| Compound | Space group | System | Method | Lattice constant a [Å] | c [Å] | Theoretical density [g/cm³] | Mean NN distance [Å] | d_min(Se–first shell) [Å] | Distance from Se to its farthest first-shell neighbor [Å] |
|---|---|---|---|---|---|---|---|---|---|
| ZrSn3Se8 | P-3m1 | -1.5% uniaxial strain along [1-100] | PBE+D3(BJ) | 7.565 | 6.020 | 5.950 | 2.701 | 2.691 | 2.742 |